First-principles data

Calculations on CaLaRh$_2$Sn$_4$ (No. 2) with r2SCAN+D3(BJ) yield a computed energy band gap of 0.00 eV.
With DFT-r2SCAN, we obtain for SnSi2As4 (P-42m) a lattice parameter a of 5.405 Å and a c of 5.717 Å.
With DFT-HSE06, we obtain for TaNbWAl9 (Fmm2) a density of states within about 0.4 eV of the Fermi energy of 0.248 states/eV per atom.
With DFT-HSE06, we obtain for Cu$_2$BiSbS$_2$F$_4$ (No. 38) a mean nearest-neighbour (NN) distance of antimony for a coordination number of 8 of 2.511 Å.
Calculations on Cd$_2$ZnS$_2$Te(100) surface (No. 44) (thickness t = 6.2 Å) with DFT-r2SCAN (remark: doubtful: the cells may differ in a second way, such as a distortion that only some of them made, so their differences needn't come from the stated change) yield an EA of 3.76 eV.
Calculations on WO$_3$ (No. 167) with DFT-HSE06 yield a median ħω of optical transitions of 5.202 eV.
With DFT-PBEsol, we obtain for the (110) surface of GdCrO4 (I41/amd) (10.1 Å film) a γ$_{surf}$ of 0.70 J/m2.
With DFT (LDA), we obtain for Y3Cu4Zn2 (C2/m) a density of states within about 0.2 eV of the Fermi energy of 0.718 states/eV per atom.